Simulation summary

1. orthorhombic MgCdZnO3 (Imm2, no. 44): PBE mean atomic volume 14 Å^3/atom
2. monoclinic Ge2Sb2Te5 (GST-225) (Cm, no. 8), under biaxial strain of -2% in the (001) plane: PBEsol mean atomic volume 29 Å^3/atom
3. orthorhombic CuInSiO4 (I212121, no. 24), 3 GPa: r2SCAN mean atomic volume 11 Å^3/atom
4. tetragonal NaBiS2 (sodium bismuth disulfide) (P4/mmm, no. 123), 2 GPa: SevenNet-l3i5 (machine-learned potential) mean atomic volume 23 Å^3/atom